Calculated properties

| compound | system | theory | remark | pre-reaction highest occupied energy level of the slab with respect to vacuum [eV] | lowest unoccupied orbital energy of the initial slab on the absolute vacuum scale [eV] |
|---|---|---|---|---|---|
| clean Si0.5Ge0.5(100) p(2×2) with asymmetric dimers | etch step (*Ge)2(*SiF)GeF → (*Ge)2GeF2 + *Si (F moving from its neighbour; once the site has reacted with 1 F2), 1.22 nm² slab model | r²SCAN+rVV10 | its k-points omit Γ, so the gap may be too wide; one random arrangement of the alloy | -5.73 | -5.07 |